First-principles data

Formula & Symmetry & System & Theory & Remark & Result \\
\hline
trigonal InGaNSb & P3m1 & -2% biaxial strain in the (0001) plane & LAK & doubtful & mean Fermi velocity 4.991 10⁵ m/s \\
orthorhombic Pb$_{2}$ZrSnO$_{6}$ & Pmm2 & - & r²SCAN & doubtful: it includes the strain energy of another functional's geometry & energy of formation -2.2 eV per atom \\
monoclinic MgPb$_{3}$S$_{2}$Se$_{2}$ & Cm & - & GGA-PBEsol & - & energy of formation -0.7 eV per atom \\
RbGaO2 & Fd-3m & at 5 GPa & r²SCAN & - & lattice constant a 8.226 Å; density 4.467 g/cm³; mean distance to the nearest neighbour 2.188 Å; mean distance from the Rb site to its 20 nearest neighbours 3.471 Å \\